Computed values

Cs2Te in Pnma, #62 / HSE06 under pressure (with r2SCAN's cells and pressures) / HSE06 gap's slope with the logarithm of the volume: -2.56 eV / least direct HSE06 gap's slope with the logarithm of the volume: -2.56 eV
CsPb2Br2Cl3 in I4cm, #108 / PBE / magnetic moment: 0.00 μB/atom
NdMg5Pt3 in Amm2, #38 / PBEsol (remark: 4f moments left out) / magnetic moment: 0.00 μB/atom
Sr2PtH2 in I4/mmm / r2SCAN+rVV10 / magnetic moment: 0.00 μB/atom
MnCrO4 in Cmcm, #63 / spin-polarised G0W0@r2SCAN (with PBE+U's spin-orbit coupling added) / splitting of the conduction edge between the spins by G0W0 from r2SCAN with spin-orbit coupling: 0.33 eV / band gap by G0W0 from r2SCAN with spin-orbit coupling: 1.40 eV / margin from the conduction edge up to the lowest empty d level by G0W0 from r2SCAN with spin-orbit coupling: 0.00 eV
Ca3Fe2Ir2O12 in P1 / r2SCAN+rVV10 / volume: 11.4 Å³/atom
UFeSi in Pnma, #62 / r²SCAN (remark: the magnetic order is undecided) / largest atomic moment: 2.06 μB / magnetisation: 0.12 T / size of the spin polarisation at Fermi level: 12 %
ScHfCu in I4mm, #107 / PBE / magnetic moment: 0.00 μB/atom